Formula; System; Theory; Remark; Result
dried amorphous SiO2 substrate with exposed, strained silicon sites and 1.4 × 10¹⁴ free OH groups per cm²; "F atom (bonded to Hf; one of 3 alike) of intact adsorbed HfF4, coverage 0.69 per nm²"; r²SCAN ΔSCF on r²SCAN+rVV10 geometries; "not checked against measurements; one small patch, and a learned potential made the glass; the surface is metastable, as it has a lower form; partly dissociated, with a bond stretched by over 18%; at best metastable, as a reacted form is lower"; "F 1s core-level shift with respect to Hf-bound F in gaseous HfF4 -1.69 eV; initial-state term of ΔEB(F 1s) relative to F attached to Hf in HfF4 gas -0.59 eV; F 1s core-level shift minus its initial-state part, relative to F bonded to Hf in gas-phase HfF4 -1.10 eV"
clean (0001)-oriented α-Al2O3 surface; "F atom (bonded to Al of the surface; one of 3 alike) of reacted NF3 (split into NO (with O from the slab, with no bond to the surface) and 3 × F (on Al)), coverage 0.73 per nm²"; r²SCAN ΔSCF on r²SCAN+rVV10 geometries; "not checked against measurements; other products may be lower"; "F 1s core-level shift with respect to N-bound F in gaseous NF3 -5.43 eV; initial-state term of ΔEB(F 1s) relative to F attached to N in NF3 gas -4.23 eV; F 1s core-level shift minus its initial-state part, relative to F bonded to N in gas-phase NF3 -1.20 eV"